Computed values

Q: What does r2SCAN+rVV10 give for LiPO3 (lithium metaphosphate) (space group R-3, rhombohedral)?
A: The calculated band gap is 6.13 eV.

Q: What does r²SCAN give for CsCd(NO2)3 (cesium cadmium nitrite) (space group R3, rhombohedral)?
A: The total magnetic moment per atom is 0.00 Bohr magnetons per atom.

Task: estimate the the learned potential PET-MAD, at its own relaxed structure and not DFT's result for BiTh2O2 (space group I4/mmm, tetragonal).
Answer: equilibrium volume predicted by a machine-learned interatomic potential 21.01 Å³/atom, MLFF-predicted E_form after MLFF relaxation -2.893 eV/atom and ML-potential decomposition energy (negative if stable, all structures relaxed with the same potential) -72 meV atom⁻¹

Q: What does r²SCAN give for ZrCuSn (space group P6_3mc, hexagonal)?
A: The total magnetic moment per atom is 0.00 Bohr magnetons per atom.

Q: What does r²SCAN give for KLiBaZnF6 (space group F-43m, cubic)?
A: The atomic volume is 13.0 Å³/atom.

Task: estimate the r²SCAN result for VS3 (space group C2/m).
Answer: density ρ 3.08 g/cc, cohesive energy of the solid 4.03 eV/atom and total density of states (TDOS) at E_F 0.44 per eV per atom

Q: What does r²SCAN give for GeP2 (germanium diphosphide) (space group Pnma, orthorhombic)?
A: The total magnetic moment per atom is 0.00 Bohr magnetons per atom.

Task: estimate the HSE result for CsTaS3 (space group P63mc).
Answer: calculated band gap 1.06 eV

Q: What does r²SCAN give for Zr2H (space group Pn-3m)?
A: The density ρ is 6.05 g/cc, the cohesive energy of the solid is 4.86 eV/atom and the total density of states (TDOS) at E_F is 0.777 per eV per atom.

Task: estimate the r²SCAN result for Nb3CS2 (space group R-3m, rhombohedral).
Answer: atomic volume 14.4 Å³/atom

Q: What does GGA-PBE give for CdPbBi2 (space group R-3m, rhombohedral)?
A: The density ρ is 9.50 g/cc, the energy above the convex hull of competing phases is 99 meV atom⁻¹, the cohesive energy of the solid is 2.09 eV/atom and the total density of states (TDOS) at E_F is 0.62 per eV per atom.

Task: estimate the r2SCAN+rVV10 result for PdO2 (palladium dioxide) (space group P6_3mc, hexagonal).
Answer: atomic volume 11.2 Å³/atom

Q: What does Boltzmann equation in PET-MAD, on a structure that the potential relaxed and DFT didn't give for La2CO5 (space group Cmcm) (temperature: 300)?
A: The relative coherence contribution to the lattice thermal conductivity at 300 K (BTE, machine-learned potential) is 8 %, the relative contribution of four-phonon processes to the scattering of heat-carrying modes at 300 K, from the Boltzmann transport equation with a machine-learned potential is 15 % and the Λ at κ_cum/κ_L = 0.5 (MLP-based phonon BTE, 300 K) is 20.6 nm.

Q: What does r²SCAN give for BaLaPt2 (space group P2_1/m, monoclinic)?
A: The r2SCAN logarithmically averaged phonon energy ħω_log is 8.0 meV and the electron–phonon coupling constant times mean square phonon energy is 26 meV².

Q: What does r2SCAN+rVV10 give for Y2CI2 (space group R-3m, rhombohedral)?
A: The total magnetic moment per atom is 0.00 Bohr magnetons per atom.

Q: What does r2SCAN+rVV10 give for Ta3VRu2 (space group Cmmm, orthorhombic)?
A: The density ρ is 14.27 g/cc, the energy above the convex hull of competing phases is -63 meV atom⁻¹, the cohesive energy of the solid is 7.62 eV/atom and the total density of states (TDOS) at E_F is 0.37 per eV per atom.